Calculated properties

BiLi<sub>3</sub> (P6<sub>3</sub>/mmc), +2.4% strain along the [11-20] axis, no transverse cell relaxation by PET-OMat-S (machine-learned potential) → strain-induced change in total energy 2.276 meV per atom, σ (uniaxial, tension positive) 1.391 GPa
Zn2InGaO5 (P63/mmc), +3% biaxial strain in the (0001) plane, other dimensions held by GGA-PBEsol → strain-induced change in total energy 21.71 meV per atom, average in-plane stress (tensile positive) 9.448 GPa
HfGe<sub>2</sub>SiO<sub>8</sub> (Pm), -0.8% equibiaxial strain in (001) by LDA (remark: doubtful: it includes the strain energy of another functional's geometry) → strain-induced change in total energy 0.475 meV per atom
orthorhombic MgGeN<sub>2</sub> (Pna2<sub>1</sub>), -1% equibiaxial strain in (001) by PET-OMat-S+D3(BJ) (machine-learned potential) → strain-induced change in total energy 2.503 meV per atom, average in-plane stress (tensile positive) -3.473 GPa
Ni<sub>2</sub>PClBr<sub>2</sub>, 2D slab, uniaxially strained in-plane by +3%, normal to a shortest lattice vector by GGA-PBEsol (remark: doubtful) → strain-induced change in total energy 3.730 meV per atom
bunsenite (NiO), -2.4% equibiaxial strain in (001) by rigid-ion Morse (force field) → strain-induced change in total energy 14.31 meV per atom, average in-plane stress (tensile positive) -11.11 GPa
GaInSSe, 2D slab, strained -1% along both in-plane axes by PET-OMat-S (machine-learned potential) → strain-induced change in total energy 1.554 meV per atom, average in-plane stress (tensile positive) -0.792 N/m
NiCoRuGe<sub>6</sub> (P3m1), under +1.8% shear between [1-100] and [0001] by PET-MAD-S 1.6 (machine-learned potential) → strain-induced change in total energy 0.523 meV per atom, tangential stress 0.621 GPa
NiFeMn (Cm), +1.5% axial strain in the [010] direction by MEAM (force field) → strain-induced change in total energy 1.241 meV per atom, σ (uniaxial, tension positive) 2.203 GPa
Li8WO6 (R-3), -3% biaxial strain in the (0001) plane by GGA-PBEsol → strain-induced change in total energy 11.73 meV per atom, average in-plane stress (tensile positive) -7.364 GPa
4H-Ge, under +3.6% shear between [1-100] and [11-20] by GFN1-xTB (tight binding) → strain-induced change in total energy 3.158 meV per atom, tangential stress 1.129 GPa
Co3Ni2Si10 (Immm), +3% biaxial strain in the (001) plane, other dimensions held by GGA-PBEsol (remark: doubtful) → strain-induced change in total energy 28.26 meV per atom
WMoCuAl5 (P4/mmm), -1.6% biaxial strain in the (001) plane by GGA-PBE → strain-induced change in total energy 9.611 meV per atom
InGaAlSb3 (Imm2), +3% shear strain between [010] and [100] by GGA-PBEsol → strain-induced change in total energy 1.593 meV per atom, tangential stress 0.552 GPa
GaInZn<sub>3</sub>O<sub>6</sub> (R3m), +1.2% axial strain in the [1-100] direction by PET-OMat-S+D3(BJ) (machine-learned potential) → strain-induced change in total energy 0.731 meV per atom, σ (uniaxial, tension positive) 1.651 GPa
AlGaPSb (P3m1), under +1.12% shear between [1-100] and [0001] by MS2 → strain-induced change in total energy 0.298 meV per atom, tangential stress 0.346 GPa
SnSi<sub>7</sub> (Pm), +1% equibiaxial strain in (001) by PET-OMat-S (machine-learned potential) → strain-induced change in total energy 2.339 meV per atom, average in-plane stress (tensile positive) 1.682 GPa
zinc-blende AlAs (F-43m), -3% equibiaxial strain in (001) by GFN1-xTB (tight binding) → strain-induced change in total energy 10.68 meV per atom, average in-plane stress (tensile positive) -2.740 GPa
Fe4Co2PtNi (C2/m), -2% biaxial strain in the (001) plane by PET-OMat-S (machine-learned potential) → strain-induced change in total energy 10.84 meV per atom, average in-plane stress (tensile positive) -7.597 GPa
γ-CuTi, +1.5% equibiaxial strain in (110) by EAM (force field) → strain-induced change in total energy 4.255 meV per atom, average in-plane stress (tensile positive) 2.948 GPa
karrooite (Ti<sub>2</sub>MgO<sub>5</sub>), under +6.75% shear between [010] and [001] by CHGNet 0.3.0 (machine-learned potential) → strain-induced change in total energy 9.003 meV per atom, tangential stress 3.648 GPa
Pt2PdNiSi4 (Pm), +2.4% biaxial strain in the (100) plane, other dimensions held by MACE-MPA-0 (machine-learned potential) → strain-induced change in total energy 17.64 meV per atom, average in-plane stress (tensile positive) 7.560 GPa
InSc<sub>2</sub>YN<sub>4</sub> (I4/mmm), under +6.75% shear between [110] and [001] by r²SCAN → strain-induced change in total energy 24.39 meV per atom, tangential stress 9.129 GPa
hexagonal La<sub>2</sub>O<sub>2</sub>S (P-3m1), +2.4% strain along the [0001] axis, no transverse cell relaxation by MACE-MPA-0 (machine-learned potential) → strain-induced change in total energy 5.914 meV per atom, σ (uniaxial, tension positive) 3.932 GPa
W<sub>4</sub>S<sub>3</sub>Se<sub>5</sub> (P3m1), -1% equibiaxial strain in (0001) by GFN1-xTB (tight binding) → strain-induced change in total energy 2.490 meV per atom, average in-plane stress (tensile positive) -2.245 GPa
H<sub>4</sub>SnN<sub>2</sub>F<sub>2</sub> (C2/m), under +1.5% shear between [001] and [010] by LDA → strain-induced change in total energy -0.018 meV per atom, tangential stress -0.036 GPa
ScRuFe2O6 (R3, #146), +0.75% shear, axes [0001] and [11-20] by SevenNet-l3i5 (machine-learned potential) → strain-induced change in total energy 0.094 meV per atom, tangential stress 0.349 GPa
CrVW<sub>2</sub>N<sub>4</sub> (Pmm2), +2% strain along the [100] axis, no transverse cell relaxation by MACE-MPA-0 (machine-learned potential) → strain-induced change in total energy 6.381 meV per atom, σ (uniaxial, tension positive) 10.64 GPa
MoZnSr<sub>2</sub>O<sub>6</sub> (Fm-3m), +1% axial strain in the [001] direction by LDA → strain-induced change in total energy 0.590 meV per atom, σ (uniaxial, tension positive) 1.684 GPa
Y3InC (Pm-3m), -1.2% biaxial strain in the (110) plane by r²SCAN → strain-induced change in total energy 4.451 meV per atom, average in-plane stress (tensile positive) -2.478 GPa
lithium niobite (NbLiO<sub>2</sub>), +1% equibiaxial strain in (0001), other strain components zero by MACE-MPA-0 (machine-learned potential) → strain-induced change in total energy 2.969 meV per atom, average in-plane stress (tensile positive) 4.625 GPa
covellite CuS, +2.4% axial strain in the [0001] direction by MACE-MPA-0 (machine-learned potential) → strain-induced change in total energy 4.545 meV per atom, σ (uniaxial, tension positive) 3.433 GPa